PBE+D3(BJ) gives an isolated sheet of monoclinic ordered Ge0.5Si0.5P (Cm) (2 layers thick) a calculated minimum direct energy gap of 1.012 eV.
DFT (PBE) predicts that Ti2CN (P4/mmm) has a unit cell dimension a of 3.033 Å and a lattice parameter c of 4.288 Å.
PET-OMat-S (machine-learned potential) gives RuNi2Si6 (P-3m1) a C44 of 32.66 GPa, a ν (Hill average) of 0.403, a longitudinal wave velocity of the polycrystalline aggregate of 6.160 km s⁻¹, a polycrystalline transverse sound velocity of 2.482 km s⁻¹ and a Debye temperature (elastic) of 347.4 K.
SevenNet-l3i5 (machine-learned potential) predicts that the (010) surface of Sn2Ge4Se3Te3 (Cm) (6.3 Å film) has an E_surf of 0.34 J m-2.